Calculated properties

Experimentally, SiO2 (phase not stated) has an electron affinity of 0.9 eV. The (100) surface plane of stishovite (silica) in P42/mnm (thickness t = 10.5 Å) was studied in r²SCAN, where its CBM depth below vacuum equals 3.47 eV. A neutral missing Ni atom in NiAg2Al3 in P-6m2 (pure-element reservoirs, 24-atom supercell) was studied in r²SCAN, where its energy of formation equals 1.22 eV.